{"formula": "Sr2ZnPAs", "sg": "Cmc2_1, #36", "case": "(1 0 0) face, 8.4-Å-thick slab", "xc": "HSE06", "IP [eV]": 3.41}
{"formula": "WMoSe2Te2", "sg": "Cm, #8", "xc": "MACE-MPA-0+D3(BJ) (machine-learned potential)", "lowest zone-centre optic mode frequency (negative when imaginary) [1/cm]": 93.25}
{"formula": "MnNiF6", "sg": "R-3, #148", "case": "neutral Mn-on-Ni antisite defect, 32-atom host supercell", "xc": "EV93", "total spin magnetic moment of the cell [Bohr magnetons]": 23, "largest on-site spin moment [Bohr magnetons]": 4.122}
{"formula": "Cs2Sb2Al2O7", "sg": "P-3m1, #164", "case": "(10-11) face, 8.7-Å-thick slab", "xc": "LDA", "IP [eV]": 4.86}
{"formula": "RbKCaH4", "sg": "I4mm, #107", "case": "neutral K monovacancy, 35-atom supercell, referenced to the pure elements", "xc": "PET-OMat-S (machine-learned potential)", "formation energy E_f [eV]": 2.17}
{"formula": "TaIrSi", "sg": "F-43m, #216", "case": "Ru on the Ir site, substitution level 1/16", "xc": "PBEsol", "substitution energy [eV]": 1.42}
{"formula": "MgZn3S4", "sg": "Cm", "case": "(010) surface, 3.8 Å film", "xc": "SG4", "IP [eV]": 6.28}
{"formula": "RuCuO4", "sg": "P2_1/c, #14", "xc": "PBEsol", "remark": "without LO-TO splitting", "top zone-centre optical mode [1/cm]": 737}
{"formula": "LaIr2Zn2B", "sg": "P4/mmm, #123", "case": "neutral Zn-on-B antisite defect, 24-atom host supercell", "xc": "HSE06", "near-Fermi-level density of states (DOS, window half-width ≈ 0.4 eV) [states/eV per atom]": 0.276}
{"formula": "UIrSi3", "sg": "I4mm, #107", "xc": "r²SCAN", "near-Fermi-level density of states (DOS, window half-width ≈ 0.4 eV) [states/eV per atom]": 0.612, "spin polarization near the Fermi level [%]": 53.52, "largest on-site spin moment [Bohr magnetons]": 2.382}
{"formula": "Hf4Fe2PdPtSb4", "sg": "I-4", "xc": "PET-OMat-S (machine-learned potential)", "G_VRH [GPa]": 67.85, "Young's modulus (Voigt–Reuss–Hill average) [GPa]": 174.5, "ω_max(Γ) of the simulation cell [1/cm]": 249.3, "ΔE_mix vs. I-42d Hf2FePtSb2 and I-42d Hf2FePdSb2 [meV/atom]": 0.063, "νH": 0.286, "longitudinal wave speed cL in a polycrystal [km s⁻¹]": 4.511}
{"formula": "Zr3FeSi3", "sg": "C2/m, #12", "case": "Co on the Fe site, substitution level 1/6", "xc": "HSE06", "near-Fermi-level density of states (DOS, window half-width ≈ 0.4 eV) [states/eV per atom]": 0.322}